Calculated properties

| Crystal | Space group | Case | Functional | Density of states within about 0.4 eV of the Fermi energy [states/eV per atom] |
|---|---|---|---|---|
| In4GaAlSb6 | Pmm2 | Pb substituting for In (site 2 of 4), 1 in 8 | HSE03 | 0.400 |
| hexagonal SnNi3 | - | Cd_Ni, 1 in 18 | DFT-PBEsol | 0.746 |
| orthorhombic Zr3S | Cmcm | Br_S, 1 in 6 | HSEsol | 0.506 |
| L12 Cu3Pt | - | Zr_Pt, 1 in 8 | SG4 | 0.435 |
| rhombohedral Ga2Y2Se | R-3m | S_Se, 1 in 7 | DFT-PBEsol | 0.244 |
| cubic Cu2Ag | Fd-3m | Cu_Ag⁰, 48-atom cell | r2SCAN+SOC | 0.281 |
| monoclinic ZnPdLa2 | P21/m | - | DFT-PBEsol | 0.984 |
| rocksalt hafnium nitride | - | - | optPBE-vdW | 0.294 |